WC run on VNiGe in #62 finished: DOS near EF (about ±0.4 eV) = 0.813 states/eV per atom
HSEsol run on Hf3ZrS6Se2 in #6 finished: theoretical widest DOS gap near the Fermi level EF = 1.406 eV, theoretical electronic gap between occupied and empty levels = 1.406 eV
r²SCAN run on SrCo3Ge2 in P6/mmm, Cu substituting for Co, 1 in 18 finished: cell parameter a = 5.476 Å, c = 3.543 Å, doped-site bond distance d_avg, averaged over the 4 nearest neighbours = 2.449 Å, change in cell volume per atom = 0.546 %
PET-OMat-S (machine-learned potential) run on Al2AsSb in #166 finished: ΔEf = -0.07 eV/atom
LDA run on Sc3Ti3FeBi2 in #189 finished: net magnetization = 0.00 μB per atom
HSE06+D3(BJ) run on HfTiSe3Te in #11, neutral Te_Hf, 24-atom cell, from the pure elements (remark: doubtful: it includes the strain energy of another functional's geometry) finished: E_form = 4.49 eV
HSEsol run on LaYSbTe in #160, Mn_Sb, 1 in 7 finished: DOS near EF (about ±0.4 eV) = 0.394 states/eV per atom
optB88-vdW run on Ba2IrAgN in #123, neutral V_Ba, 30-atom cell, from the pure elements (remark: doubtful: it includes the strain energy of another functional's geometry) finished: E_form = 2.47 eV